DFT results

Compound & Space group & measured & Functional & Remark & Magnetic moment per atom [Bohr magnetons per atom] \\
\hline
GaCuMn2 & F-43m, No. 216 & - & r2SCAN+rVV10 & - & 0.07 \\
ScPdAs & P-62m & - & r2SCAN meta-GGA & - & 0.00 \\
Tl5Te2I & I4/mcm, No. 140 & - & r2SCAN+rVV10 & - & 0.00 \\
SnGa2Co3 & P-6m2, No. 187 & - & r2SCAN meta-GGA & - & 0.00 \\
ZrCl3 & Pmmn, No. 59 & - & r2SCAN+rVV10 & - & 0.00 \\
Ce2SbO2 & I4/mmm & - & r2SCAN meta-GGA & - & 0.28 \\
In2CaSe4 & R-3m, No. 166 & - & HSE06 hybrid DFT & - & 0.00 \\
TiHfCd2O6 & R3, No. 146 & - & r2SCAN meta-GGA & - & 0.00 \\
IrAlS3 & R3c, No. 161 & - & r2SCAN+rVV10 & - & 0.00 \\
orthorhombic BaSi2 & - & - & r2SCAN meta-GGA & - & 0.00 \\
PdBaF4 & I4/mcm, No. 140 & - & HSE06 hybrid DFT & - & 0.00 \\
MnTa & R-3m, No. 166 & - & r2SCAN meta-GGA & - & 0.14 \\
HfRuOsSi & F-43m & - & r2SCAN meta-GGA & - & 0.00 \\
HfMoO7Te & P-3, No. 147 & - & r2SCAN+D4 & - & 0.00 \\
inverse spinel Mn2NiO4 & P4122, No. 91 & Mn2NiO4 (phase not stated): saturation moment per atom = 0.05 μB (4.2 K, cation distribution parameter y = 0.74) & r2SCAN meta-GGA & - & 0.86 \\
Co4BaKP4 & Cmmm, No. 65 & - & r2SCAN meta-GGA & the magnetic order is undecided & 0.14 \\